DFT results

compound & symmetry & functional & total-energy difference E − E_C2221 [meV/atom] \\
\hline
alpha-quartz SiO2 & P3221, #154 & DFT-PBEsol & -0.60 \\